DFT results

C<sub>6</sub>H<sub>6</sub>ClNO [P2<sub>1</sub>] by rVV10 => formation energy from the elements -0.24 eV atom⁻¹
TiNbAlC [P-3m1], P-3m1 order with 17% unlike pairs by SevenNet-0 (machine-learned potential) => formation energy from the elements -0.68 eV atom⁻¹
Co<sub>2</sub>Rh<sub>5</sub>Mn [I4/mmm] by GGA-PBEsol => formation energy from the elements 0.00 eV atom⁻¹
Pt<sub>3</sub>Fe<sub>2</sub>Mo [P4/mmm] by BLYP (remark: doubtful: it includes the strain energy of another functional's geometry) => formation energy from the elements -0.17 eV atom⁻¹
Mo<sub>2</sub>ZnMgAs<sub>4</sub> [P-3m1] by GGA-PBEsol => formation energy from the elements -0.22 eV atom⁻¹
Pt<sub>4</sub>Fe<sub>2</sub>SeS<sub>3</sub> [Cm] by r²SCAN => formation energy from the elements -0.10 eV atom⁻¹
Co<sub>4</sub>RuSi<sub>5</sub> [Cmmm] by PET-OMat-S (machine-learned potential) => formation energy from the elements -0.42 eV atom⁻¹
Co<sub>3</sub>W [P-6m2] by OFR2 => formation energy from the elements 0.25 eV atom⁻¹
CsInS2 [R-3m] by GGA-PBEsol => formation energy from the elements -0.90 eV atom⁻¹
CdPb<sub>5</sub>S<sub>3</sub>Te<sub>3</sub> [P3m1] by SevenNet-l3i5 (machine-learned potential) => formation energy from the elements -0.44 eV atom⁻¹
FeMnO3 [P21/m] by GGA-PBEsol => formation energy from the elements -1.35 eV atom⁻¹
ZnCaTeSO<sub>8</sub> [P3m1] by r²SCAN => formation energy from the elements -1.64 eV atom⁻¹